First-principles data

With r2SCAN with HSE06 band edges, we obtain for iridium replacing indium in indium nitride InN (growth conditions Δμ_Ir = -1.17 eV and Δμ_In = 0 eV, measured from the elemental solids or gases) (remark: an unsure finite-size correction; the defect may not keep this charge in a larger cell; not checked against measurements) a defect formation energy at the valence band maximum (q = +4) of 2.41 eV. With DFT-r2SCAN, we obtain for an In atom (bonded to 5 O; 3.26 Å from the defect) at an O vacancy (charge +2; the missing O was bonded to 1 In and 3 Zn; nearest metals Zn at 1.6 Å, Zn at 2.2 Å, Zn at 2.2 Å, In at 3.2 Å and In at 3.3 Å) in a-In-Zn-O (cation ratio In:Zn = 1:2) (remark: not checked against measurements; a learned potential made the glass; includes a lasting rearrangement of the glass; without the cell's charged background, about 0.2 eV higher per unit of positive charge; with the core hole its sign may differ) an initial-state In 1s core-level binding energy shift relative to the In average in the defect-free film of 0.15 eV and a change in the atom's initial-state In 1s binding energy on introducing the defect of 0.01 eV.